Calculated properties

CsAu₂SbSe₄ in I222 by r2SCAN+rVV10 → effective hole mass parallel to b 0.50 m_0, mh* along c 0.68 m_0, hole mass along the a-axis 2.4 m_0
RaVS₃ in Cmc2₁ by r2SCAN meta-GGA → mh* along c 2.8 m_0, effective hole mass parallel to b 5.3 m_0, hole mass along the a-axis 7.4 m_0
NaP4N7 in Pmn21 by r2SCAN meta-GGA → mh* along c 1.9 m_0, hole mass along the a-axis 5.3 m_0, effective hole mass parallel to b 14 m_0
potassium red bronze (KMo₃O₉) by r2SCAN+U → effective hole mass parallel to b 0.34 m_0, mh* along c 4.8 m_0
SrPdCl₆ in R3̄m by r2SCAN+rVV10 → effective hole mass parallel to the ab plane 1.4 m_0, mh* along c 3.6 m_0
Na₂HfWO₆ in R3̄ by r2SCAN meta-GGA → effective hole mass parallel to the ab plane 4.5 m_0, mh* along c 4.2 m_0
Cs6AuCl5 in C2/m by r2SCAN+rVV10 → hole eff. mass (5° from [101̄]) 5.0 m_0, effective hole mass parallel to b 22 m_0, hole eff. mass (5° from [101]) 24 m_0
CaBePF in P4/nmm by r2SCAN meta-GGA → effective hole mass parallel to the ab plane 0.34 m_0, mh* along c 44 m_0